Crystal	System	Theory	Bader charge of Si (ground state) [e]	Change in the Bader charge of Si (from the perfect crystal) [e]
4H-SiC	P-on-C substitution complexed with interstitial H (P_C–H_i), 4H polytype, charge 0, on the C site with 4 Si at 1.89 Å, atom: Si with 1 H at 1.54 Å, 3 C at 1.87 to 1.88 Å and 1 P at 2.23 Å, 1.5 Å from the defect	r²SCAN	2.74	0.01